Simulation summary

CaSnO3 in R-3; Boltzmann equation in r²SCAN+rVV10; share of the lattice thermal conductivity that is tunnelling between modes at 300 K by the Boltzmann equation in r2SCAN 2.18 %; ratio of the best direction's lattice thermal conductivity to the worst's at 300 K by the Boltzmann equation in r2SCAN 1.44; lattice thermal conductivity in its worst direction at 300 K by the Boltzmann equation in r2SCAN 10.15 W/(m K); mean width of the phonons, as a share of their frequency, at 300 K by the Boltzmann equation in r2SCAN 1.44 %; mean lattice thermal conductivity in r2SCAN with dispersion forces at 300 K 13.1 W/(m K); vs measured: CaSnO3 (Pnma): thermal conductivity = 0.0302 W/(cm K) (ceramic, 317.9 K, sample density 5.08 g/cm3, water absorption 0.57%, longitudinal heat flow)
CdRh2O4 in Fd-3m; Boltzmann equation in r²SCAN; share of the lattice thermal conductivity that is tunnelling between modes at 300 K by the Boltzmann equation in r2SCAN 2.00 %; ratio of the best direction's lattice thermal conductivity to the worst's at 300 K by the Boltzmann equation in r2SCAN 1.00; lattice thermal conductivity in its worst direction at 300 K by the Boltzmann equation in r2SCAN 25.14 W/(m K); mean width of the phonons, as a share of their frequency, at 300 K by the Boltzmann equation in r2SCAN 0.50 %; mean lattice thermal conductivity in r2SCAN at 300 K 25.1 W/(m K)